Simulation summary

| crystal | symmetry | functional | result |
|---|---|---|---|
| HfIn2 | Pnma | r²SCAN | electronic density of states at the Fermi level N(EF) 0.31 per eV per atom |
| KPbCrCl6 | P312 | HSE | calculated lowest direct bandgap 3.43 eV; calculated Eg (with SOC) 3.36 eV |
| CuNbSe2 | P2_1/m | r²SCAN | modulus of the niobium nuclear quadrupole coupling e²Qq/h 24.2 MHz; highest nuclear quadrupole resonance frequency of niobium 4.00 MHz |
| NaFeNbSe3 | P2_1/m | r²SCAN | electron DOS mass mde 1.8 m_e; effective density of states for electrons at T = 300 K 5.9e+19 per cm³; ΔE to next CB (same spin) 0.09 eV; hole eff. mass 1.2 m_e; hole DOS mass mdh 4.7 m_e; effective valence band density of states (300 K) 2.5e+20 per cm³ |
| Fr2GeAs2 | Ibam | r²SCAN+rVV10 | avg. Bader charge (Fr) 0.74 e; avg. Bader charge (Ge) 0.41 e; avg. Bader charge (As) -0.94 e |
| KMnTe2 | I-4m2 | r²SCAN+rVV10 | C11 39.3 GPa; C12 14.4 GPa; C13 24.0 GPa; C33 29.9 GPa; C44 13.4 GPa; C66 9.6 GPa |
| NbP4S10Cl5 | P-1 | r²SCAN+rVV10 | Bader volume averaged over Nb sites 11.0 Å3; Bader volume averaged over P sites 10.4 Å3; Bader volume averaged over S sites 29.8 Å3; Bader volume averaged over Cl sites 29.0 Å3 |
| CoGa2F9 | C2/m | HSE | max abs(m) in Co atomic spheres 3.22 Bohr magnetons; max abs(m) in F atomic spheres 0.12 Bohr magnetons |